First-principles data

At the HSE06 on r²SCAN geometries level, an O atom (bonded to 2 In and 1 Ga at 1.83 to 2.17 Å) in amorphous ternary oxide containing indium and gallium in a mole ratio of 1 to 1 (pristine structure from quench run 7) (remark: such values missed their lab check; a learned potential made the glass; the sign means little, as η is near 1) shows a quadrupole coupling C_Q of ¹⁷O of 4.71 MHz. According to HSE06, V_Ga near the SiO2/(1-100)-oriented GaN interface (depth 6.2 Å in GaN from interface 2, 4 N nearest neighbours) (remark: one site in one model; the defect moves or rebonds away from this site) has a net spin moment (charge state +3) of 0.00 μB and a shortest distance across the vacancy, N-N (charge state +3) of 1.52 Å. At the HSE06 ΔSCF on r²SCAN+rVV10 geometries level, a surface Al atom (bonded to 5 O; 1.4 Å below the adsorbate-free surface's top heavy atom) beside the adsorbed product of the step O-H* + WCl5 → O-WCl4* + HCl on hydroxylated α-Al2O3(0001) termination with 15.3 μ-OH/nm² (θ = 0.73 nm⁻²) (remark: its lab check passed, but had no case like this; the product may have lower forms) shows a core-level Al 2p3/2 binding-energy shift (relative to the substrate's own line) of 0.54 eV. According to rev-vdW-DF2, the reaction Al(C2H5)(hfac)* → Al(C2H5)* + hfac* on Al/Cu-terminated η2-CuAl(001) (axes b < c < a) (hfac: hexafluoroacetylacetonate) (remark: this method missed its lab check; only an estimate, as no saddle converged; further bonds break past the saddle) has an activation barrier from the adsorbed reactant of 1.79 eV. According to collision-limit rate theory on PW6B95-D3(BJ)//ωB97X-D3(BJ), the gas-phase protolysis Sc(NH2)2Cl + NH3 → Sc(NH2)3 + HCl (remark: the same calculation in ωB97M-V missed its lab check on rates; no saddle was found, and the real rate may be far lower; the pair may be trapped as a complex) has a log10 of an upper bound on the rate constant in cm³ molecule⁻¹ s⁻¹ (100 °C, high-pressure limit) of -27.3, a log10 of an upper bound on the rate constant in cm³ molecule⁻¹ s⁻¹ (200 °C, high-pressure limit) of -23.5, a log10 of an upper bound on the rate constant in cm³ molecule⁻¹ s⁻¹ (300 °C, high-pressure limit) of -20.9 and a log10 of an upper bound on the rate constant in cm³ molecule⁻¹ s⁻¹ (400 °C, high-pressure limit) of -19.2. At the PBEsol level, a (110) CaTiO3/CaZrO3 perovskite SL (cation planes alternating 1 then 1, stress-free, P21/c, a ≤ b in pseudocubic axes, single domain at 0 K, constant-strain (clamped)) (remark: the same calculation in r2SCAN+rVV10 missed its lab check; r2SCAN+rVV10 overestimates undoped CaTiO3's permittivity) shows a lowest principal static permittivity of 27.9, a middle principal static permittivity of 38.6 and a highest principal static permittivity of 41.3. According to rev-vdW-DF2, the sublimation Ag2(thd)2(PEt3)2(s) → Ag2(thd)2(PEt3)2(g) (2 formula units per primitive cell of the P-1 molecular crystal) (remark: this method missed its lab check on differences between like compounds; this functional's sublimation energies depend on the pseudopotentials) has a sublimation enthalpy at 298 K of 201.4 kJ/mol. According to HSE06, O-site N neighboring O-site N (N_O–N_O) in cubic Y2O3 (charge -1, spin 1/2, about C2 symmetry, nucleus: O with 4 Y at 2.28 to 2.32 Å, 4.59 Å from the atom with the most spin, mean of 2 alike) (remark: this charge is never the stable one) has an isotropic ¹⁷O hyperfine coupling a of -4.02 MHz, an axial ¹⁷O hyperfine coupling b (A∥ = a + 2b) of -1.49 MHz, a quadrupole coupling eQVzz/h of ¹⁷O of -0.72 MHz, a field-gradient asymmetry η of 0.75, a net spin on the atom (in its Voronoi cell) of 0.009 electrons and a net s spin on the atom (in its PAW sphere) of 0.001 electrons. According to r²SCAN on r²SCAN+rVV10 geometries, a surface F atom (bonded to Si, and to Al of the adsorbate; 0.1 Å above the adsorbate-free surface's top heavy atom) beside intact adsorbed AlCl3 on F–Si(100)(2×1) with one Si–F bond per dimer atom (θ = 0.85 nm⁻²) (remark: at best metastable, as a reacted form is lower) has a Bader charge of F (ground state) of -0.91 e and a Bader charge of F (with the core hole, counting its charge) of -0.12 e. At the r²SCAN molecular dynamics level, the recoil ejection of Hf from the surface of HF-modified monoclinic HfO2(-111) (0.8 HF/nm², starting from the bare surface) (one trajectory following a 25.3 eV push of Hf directly away from the surface along its normal, 6 Hf-O and 1 Hf-F bonds holding it, 1.71 Å beneath the uppermost atom, 1.31 nm² cell at 0 K) shows a gain in potential energy (at 10.3 fs) of 1.86 eV, a gain in potential energy (at 20.8 fs) of 4.79 eV, a gain in potential energy (at 32.8 fs) of 7.25 eV, a gain in potential energy (at 44.8 fs) of 10.04 eV, a gain in potential energy (at 61.3 fs) of 12.55 eV and a gain in potential energy (at 81.92 fs) of 13.09 eV. According to r²SCAN on HSE06 geometries, La-site Sr neighboring La-site Hf (Sr_La–Hf_La) in hexagonal La2O3 in P-3m1 (charge +1, spin 1/2, about C1 symmetry, nucleus: La with 7 O at 2.34 to 2.80 Å, 2.8 Å from the atom with the most spin) (remark: a lower, rearranged state exists) has a net spin on the atom (in its Voronoi cell) of -0.007 electrons. According to transition-state theory with Eckart tunneling on PBE0-D3(BJ)//ωB97X-D3(BJ), the gas-phase protolysis BCl2F + HF → BClF2 + HCl (remark: the same calculation in ωB97M-V missed its lab check on rates) has a log10 of the rate constant in cm³ molecule⁻¹ s⁻¹ (100 °C, high-pressure limit) of -19.6, a log10 of the rate constant in cm³ molecule⁻¹ s⁻¹ (200 °C, high-pressure limit) of -18.2, a log10 of the rate constant in cm³ molecule⁻¹ s⁻¹ (300 °C, high-pressure limit) of -17.3 and a log10 of the rate constant in cm³ molecule⁻¹ s⁻¹ (400 °C, high-pressure limit) of -16.5. At the HSE06-D3(BJ)//r²SCAN+rVV10 level, the etch step (*Si)3CH + Cl(g) → (*Si)3C• + HCl(g) (Cl• taking H) on 4H-SiC(000-1):H (1 ML, one H per top C atom) (surface unit cell of 0.98 nm²) (remark: not checked against measurements; its electronic state is in doubt; on the hexagonally stacked one of this polytype's two terraces; the gas has taken charge in one state, which semilocal DFT tends to put too low; without the halogen atom's spin-orbit coupling) shows an adsorption energy before reaction (negative if bound) of -0.79 eV. According to r2SCAN, an O atom (bonded to 2 In and 1 Ga at 1.84 to 2.30 Å) in amorphous ternary oxide containing indium and gallium in a mole ratio of 1 to 2 (pristine structure from quench run 4) (remark: such values missed their lab check; a learned potential made the glass) has a quadrupole coupling C_Q of ¹⁷O of -3.95 MHz and a field-gradient asymmetry η of 0.84. At the rev-vdW-DF2//r²SCAN+rVV10 level, the reaction O-Al(acac)2* + H2O + H2O → O-Al(OH)(acac)* + Hacac + H2O (co-reactant's ligand exchange; following O-H* + Al(acac)3 → O-Al(acac)2* + Hacac; the grafted Al is bonded to one O of the surface) on (101) surface of α-cristobalite SiO2 with 4.9 Q³ silanols per nm² (1.63 nm² surface cell) (remark: r2SCAN+rVV10 missed its lab check on barriers; no saddle was found) shows an activation barrier (from the adsorbed state) of 1.80 eV and an overall barrier (largest rise from any state to a later one, desorption included) of 1.80 eV. At the RPBE ΔSCF on r²SCAN+rVV10 geometries level, an O atom (in C4CrO4; bonded to C, and to Ir of the surface) of reacted Cr(CO)6 (split into C4CrO4 (on Ir), CO2 (with O from the slab, with no bond to the surface) and CO (on Ir)) on p(2×2)-O/Ir(111) (0.25 ML, fcc hollow) (θ = 0.98 nm⁻²) (remark: not checked against measurements; other products may be lower) shows a core-level O 1s binding-energy shift (relative to O bonded to C in gaseous Cr(CO)6, after adding the adsorbate-free surface's work function) of -2.82 eV.